tetragonal In2Ir (space group I4/mcm) was studied in DFT-HSE06 (remark: without LO-TO splitting), where its highest phonon wavenumber at q = 0 (without LO–TO splitting) equals 208 1/cm.
tetragonal Al2InN4Sc (space group P-4m2) was studied in PET-MAD-S 1.6 (machine-learned potential), where its bulk modulus B0 equals 171 GPa.
rhombohedral InO2Sc (space group R-3m) was studied in MACE-MPA-0 (machine-learned potential) (remark: without LO-TO splitting), where its highest phonon wavenumber at q = 0 (without LO–TO splitting) equals 488 1/cm.
Within DFT-HSE06, monoclinic CuHg2InTe4 (space group Cm) (+2.4% biaxial strain parallel to (010)) is found to have a calculated minimum direct band gap of 0.172 eV.
Sr2ZnAlIn2 (space group P1) was studied in DFT-PBEsol, where its electronic density of states near the Fermi level (within about 0.4 eV) equals 0.406 states/eV per atom and its frequency of the highest optical mode at Γ in the computed cell equals 241.2 1/cm.
β-BaF6Zr (+3% biaxial (001) strain at constant perpendicular cell length) was studied in DFT-PBEsol (remark: without LO-TO splitting), where its highest phonon wavenumber at q = 0 (without LO–TO splitting) equals 526 1/cm.
Within OFR2, monoclinic B3Ni2Pt (space group C2/m) is found to have a mean atomic volume of 9.7 Å^3/atom.
Ge3SnS2Se2 (space group Cmmm) was studied in DFT-r2SCAN, where its density equals 5.213 g/cc, its mean nearest-neighbour distance equals 2.773 angstrom, its a equals 7.978 angstrom, its lattice constant b equals 11.20 angstrom, its lattice parameter c equals 3.982 angstrom and its average distance from the Ge site to its 6 nearest neighbors equals 2.791 angstrom.
zinc-blende BeSe (space group F-43m) (+1.2% biaxial strain parallel to (111)) was studied in DFT-r2SCAN, where its mean atomic volume equals 17.6 Å^3/atom.
cubic Pt7Zr (space group Fm-3m) was studied in DFT-HSE06 (remark: without LO-TO splitting), where its highest phonon wavenumber at q = 0 (without LO–TO splitting) equals 188 1/cm.
half-Heusler CaLiP was studied in DFT (LDA), where its Hill shear modulus equals 21.21 GPa, its Hill Young's modulus EH equals 55.37 GPa, its elastic stiffness constant C11 equals 91.53 GPa, its elastic stiffness constant C12 equals 25.44 GPa and its elastic stiffness constant C44 equals 15.64 GPa.
Within DFT-PBEsol, monoclinic MoS4Zn (space group P2/c) is found to have a mean atomic volume of 20.0 Å^3/atom.
Ni4Mg2In5Sn (space group P-42m) was studied in DFT-r2SCAN, where its density equals 6.995 g/cc, its mean nearest-neighbour distance equals 2.643 angstrom, its a equals 6.145 angstrom, its lattice parameter c equals 6.137 angstrom, its Mg–neighbour distance averaged over the 4 closest atoms equals 2.686 angstrom and its Sn–neighbour distance averaged over the 4 closest atoms equals 2.609 angstrom.
Within PET-MAD-S 1.6 (machine-learned potential), monoclinic LaLuNb2O8 (space group Cm) (+2% biaxial (001) strain at constant perpendicular cell length) is found to have a strain energy Es of 9.787 meV atom⁻¹ and an average in-plane stress (tensile positive) of 5.522 GPa.
tetragonal In2La5N2Y (space group I4/mmm) was studied in DFT-PBEsol, where its calculated E_gap equals 0.00 eV.
Within DFT-PBEsol, tetragonal Rh4TiZn3 (space group P4/mmm) is found to have an electronic density of states near the Fermi level (within about 0.2 eV) of 0.362 states/eV per atom, a Hill shear modulus of 86.81 GPa, a Hill Young's modulus EH of 228.8 GPa, an elastic stiffness constant C11 of 340.4 GPa, an elastic stiffness constant C12 of 119.0 GPa and an elastic stiffness constant C13 of 168.5 GPa.